Simulation summary

compound; case; method; remark; result
adsorbate-free Co(0001); "Ge atom (in GeH3; bonded to 3 H, and to 3 Co of the surface) of the adsorbed product of the step GeH4 → GeH3* + H*, adsorbed at a surface density of 1.19 × 10¹⁴ per cm²"; PBEsol ΔSCF on r²SCAN+rVV10 geometries; "not checked against measurements; a 3p hole stands in for the 3d one; the product may have lower forms"; Ge 3d5/2 BE shift from Ge with 4 bonded H neighbors in GeH₄ vapor (WF of the adsorbate-free surface added) -2.53 eV
adsorbate-free Cu(111); "Ge atom (in GeH3; bonded to 3 H, and to 3 Cu of the surface) of the adsorbed product of the step GeH4 → GeH3* + H*, adsorbed at a surface density of 1.14 × 10¹⁴ per cm²"; r²SCAN ΔSCF on r²SCAN+rVV10 geometries; "not checked against measurements; a 3p hole stands in for the 3d one; the product may have lower forms"; "Ge 3d5/2 BE shift from Ge with 4 bonded H neighbors in GeH₄ vapor (WF of the adsorbate-free surface added) -2.69 eV; germanium 3d5/2 chemical shift (initial-state part, relative to germanium bonded to 4 H in GeH₄ vapour, after adding the work function of the surface without adsorbates) 0.71 eV; final-state (FS) term of the Ge 3d5/2 CLS (ref. Ge bound to 4 H in GeH₄ gas, adsorbate-free surface WF added) -3.40 eV"